Simulation summary

HSE06 on r2SCAN geometries gives an O atom (bonded to 1 In and 2 Ga; 3.70 Å from the defect) at an O vacancy (charge +2; the missing O was bonded to 2 In and 1 Zn; nearest metals In at 2.0 Å, In at 2.1 Å, Zn at 2.3 Å, Ga at 3.1 Å and Zn at 3.2 Å) in amorphous InGaZnO4 of low density (5.24 g/cm³) (remark: such values missed their lab check; a learned potential made the glass; includes a lasting rearrangement of the glass) a C_Q (e²qQ/h) of ¹⁷O of 3.70 MHz.